First-principles data

Na2WTe4O12 (space group C2/c), at 300 K
functional: DFT-r2SCAN
a-axis lattice thermal conductivity: 1.4 W/(m·K)
κ$_L$ along b: 1.0 W/(m·K)
κ$_L$,c: 1.2 W/(m·K)

CdZnTe$_2$ (space group P-4m2, #115)
functional: r²SCAN and r²SCAN+rVV10
largest linear electro-optic coefficient: 5.28 pm/V
(n³r)_max: 113 pm/V
maximum electro-optic figure of merit n³r/ε (ε along the field): 10.7 pm/V

Tl2ZrS3 (space group P21/m)
functional: HSE06 with spin–orbit coupling
undoped Seebeck coefficient at 900 K in the density-of-states scattering model: 617 μV/K

Ba2SrF8 (space group C2/m)
functional: DFT-r2SCAN
mean Ba on-site force constant: 104 N/m
mean Sr on-site force constant: 94 N/m
mean F on-site force constant: 60 N/m

V3Co (space group Pm-3n)
functional: DFT-r2SCAN
shortest V–V distance: 2.31 Å
NN V–Co separation: 2.58 Å

Bi$_2$AsS$_2$ (space group C2/m, #12)
functional: r²SCAN with spin–orbit coupling
remark: The undoped crystal's own electrons and holes change the coefficient by 10 μV/K or more up to 10¹⁹ per cm³ at 300 K, up to 10¹⁹ at 600 K and up to 10²⁰ at 900 K, and the second set's often at heavier doping and lower temperature too. Those values, of which some even have their sign reversed, hang on the gap, and on giving electrons and holes the same relaxation time. r2SCAN usually makes a gap too narrow. HSE06 gives these bands a gap of 0.12 eV
undoped electrical conductivity over relaxation time along the third principal axis at 300 K: 0.22 ×10¹⁸ per Ω m s
undoped electrical conductivity over relaxation time along the third principal axis at 600 K: 0.72 ×10¹⁸ per Ω m s
undoped electrical conductivity over relaxation time along the third principal axis at 900 K: 1.2 ×10¹⁸ per Ω m s

Nb$_2$CTeSe (space group P3m1, #156)
functional: DFT-r2SCAN
TCR at 300 K: 0.38 % per K
volume resistivity at 77 K: 14 uOhm cm
8 nm wire resistivity at 300 K along the best of three axes: 100 uOhm cm
current-weighted carrier mean free path ℓ (300 K): 5.9 nm
Drude lifetime τ$_D$ at T = 300 K: 13 fs
electron thermal conductivity k$_e$ at 300 K (WF law): 7.0 W/(m·K)

Cu$_2$MgSiSe$_3$S (space group Cm, #8), valence-band holes
functional: r²SCAN with spin–orbit coupling
peak relaxation-time-normalized power factor at 300 K with S at least 100 μV K⁻¹ in absolute value: 16 ×10¹⁰ W/(m K² s)